First-principles data

crystal; space group; case; method; remark; κ_lat(200 K) [W/m-K]; κ_lat(400 K) [W/m-K]; κ_lat(600 K) [W/m-K]
3C-CSi; F-43m, #216; substitutional Zr on the C site (Zr_C), neutral, Zr relaxed off the site, like an interstitial beside a vacancy, 1e20 defects/cm³; HSE06 (partly with r²SCAN force constants) + T-matrix and Boltzmann transport; "the same calculation in r2SCAN missed its lab check; may not be converged in the phonon mesh; from a small supercell, whose images affect the defect strongly"; 196; 128; 98.3
wurtzite AlN; P6_3mc, #186; Zn interstitial (Zn_i), charge +2, no free-carrier scattering, 1e20 defects/cm³, averaged over directions; HSE06 (partly with r²SCAN force constants) + T-matrix and Boltzmann transport; "the same calculation in r2SCAN missed its lab check on dopants that give free carriers; the defect's scattering is probably a little low"; 169; 97.0; 71.5
GaInO4Zn; R3m, #160; substitutional Sb on the Ga site (Sb_Ga), ordered model, charge +2, no free-carrier scattering, 1e20 defects/cm³, averaged over directions; PBEsol (partly with r²SCAN force constants) + T-matrix and Boltzmann transport; "the same calculation in r2SCAN missed its lab check on dopants that give free carriers; the defect's scattering is probably a little low; the real, disordered material conducts heat much less well"; 33.7; 14.7; 9.41